DFT results

| compound | symmetry | system | method | remark | result |
|---|---|---|---|---|---|
| CaY2TiP4 | P2/m, #10 | - | LDA | - | computed bandgap 0.0 eV |
| LaHBr2 | P6_3/mmc, #194 | 2D slab, 3 layers | HSE06+D3 | - | computed bandgap 5.1 eV |
| Ti3MoC4 | I4/mmm | - | HSE06 | - | computed bandgap 0.0 eV |
| BaZn2Bi2 | I4/mmm, #139 | (100) facet, 7.5 Å film | SOGGA | doubtful | electronic DOS in a window of about ±0.2 eV centered on the Fermi energy 0.331 states/eV per atom |
| NaSrRhF6 | P312 | neutral O interstitial, 27-atom cell, from the pure elements | r²SCAN | - | E_f 1.3 eV |
| InAl7P4As4 | Pm | neutral As-on-Al antisite (site 7 of 7), 32-atom cell | r²SCAN | - | average displacement of first-nearest-neighbor atoms away from the defect site 0.127 Å; displacement d_max of the most displaced host atom 0.153 Å |
| Al4N2PAs | P3m1, #156 | Si substituting for As, 1 in 4 | r²SCAN | - | electronic DOS in a window of about ±0.4 eV centered on the Fermi energy 0.069 states/eV per atom |
| epsilon-Au3In | - | (001) facet, 15.4 Å film | optB88-vdW | - | electronic DOS in a window of about ±0.2 eV centered on the Fermi energy 0.307 states/eV per atom |